First-principles data

When the point defect Pb_{In} (site 4 of 4) in In4Se3S (space group P3m1) (under +1% of biaxial strain in the (0001) plane, 25% Pb) is calculated with HSE06 (remark: doubtful), the net spin moment of the cell is 0.007 μB and the largest spin moment on one atom is 0.001 μB.
When a neutral Mo vacancy (site 2 of 4) in Mo4SSe7 (space group P3m1) (36-atom cell) is calculated with PBE+D2 (remark: doubtful: the moment doesn't fit the electron count, so bands are partly filled on this k-mesh), the net spin moment of the cell is 0.749 μB and the largest spin moment on one atom is 0.097 μB.